Q: What does r2SCAN+rVV10, from the optical spectrum give for Ta3WBC3 in Cmcm (wavelength: 633, thickness: 10)?
A: The free-carrier plasma frequency ω_p is 5.60 eV.